DFT results

DFT-r2SCAN predicts that ordered CuZn₀.₅Cd₀.₅VO₄ (#12) (+4.5% biaxial strain in the (001) plane) has an energy relative to the unstrained cell of 25.15 meV/atom and a mean in-plane stress, positive in tension of 7.230 GPa.

vdW-DF2 gives antiperovskite Sr₃PbO (-1% biaxial strain in the (110) plane) an energy relative to the unstrained cell of 1.864 meV/atom and a mean in-plane stress, positive in tension of -0.972 GPa.

DFT-PBEsol gives ordered Ga₀.₇₅Al₀.₂₅P₀.₂₅As₀.₇₅ (#38) (+1.5% biaxial strain in the (001) plane) an energy relative to the unstrained cell of 3.551 meV/atom and a mean in-plane stress, positive in tension of 1.690 GPa.

r2SCAN+D3(BJ)-ATM predicts that CaSiTeO₆ (#188) (+4.5% uniaxial strain along [0001]) has an energy relative to the unstrained cell of 11.12 meV/atom and a uniaxial stress, positive in tension of 6.528 GPa.

GFN1-xTB (tight binding) gives wurtzite GaP (+1% biaxial strain in the (11-20) plane) an energy relative to the unstrained cell of 1.988 meV/atom and a mean in-plane stress, positive in tension of 1.402 GPa.

DFT-r2SCAN predicts that PtS (#84) (+0.75% biaxial strain in the (001) plane) has an energy relative to the unstrained cell of 1.526 meV/atom and a mean in-plane stress, positive in tension of 1.883 GPa.

DFT-r2SCAN gives BaMg2SeS2 (Immm) (+3% uniaxial strain along [001], other dimensions held) an energy relative to the unstrained cell of 6.449 meV/atom and a uniaxial stress, positive in tension of 2.730 GPa.

r2SCAN+D3(BJ) gives Ga₂Se₂S (#8) (-4.5% biaxial strain in the (100) plane) an energy relative to the unstrained cell of 46.12 meV/atom.

CHGNet 0.3.0 (machine-learned potential) gives TiGaSi (#63) (+1.6% uniaxial strain along [010], other dimensions held) an energy relative to the unstrained cell of 1.253 meV/atom and a uniaxial stress, positive in tension of 1.506 GPa.

DFT-r2SCAN predicts that ordered AlAs₀.₄Sb₀.₆ (#166) (-3% biaxial strain in the (11-20) plane) (remark: doubtful) has an energy relative to the unstrained cell of 14.57 meV/atom.

DFT-PBEsol gives GaAlInB₂N₅ (#8) (-0.8% biaxial strain in the (001) plane) an energy relative to the unstrained cell of 1.562 meV/atom and a mean in-plane stress, positive in tension of -3.368 GPa.

DFT-PBEsol gives ordered BaGaTa₀.₅Nb₀.₅O₅ (#2) (+1.2% biaxial strain in the (001) plane) an energy relative to the unstrained cell of 2.130 meV/atom and a mean in-plane stress, positive in tension of 1.955 GPa.

DFT-PBEsol predicts that Zn₃SSe₂ (#119) (+2.4% biaxial strain in the (001) plane, other dimensions held) has an energy relative to the unstrained cell of 9.148 meV/atom and a mean in-plane stress, positive in tension of 3.306 GPa.

WC predicts that Pb5SSe3Te (I4mm) (-1.5% uniaxial strain along [001]) has an energy relative to the unstrained cell of 2.689 meV/atom and a uniaxial stress, positive in tension of -2.067 GPa.

PET-OMAD-S (machine-learned potential) gives V₄CrFe (#123) (+2% biaxial strain in the (001) plane, other dimensions held) an energy relative to the unstrained cell of 14.03 meV/atom and a mean in-plane stress, positive in tension of 9.005 GPa.

SevenNet-0 (machine-learned potential) gives AlBiO₃ (#12) (+2% biaxial strain in the (001) plane, other dimensions held) an energy relative to the unstrained cell of 6.616 meV/atom and a mean in-plane stress, positive in tension of 4.057 GPa.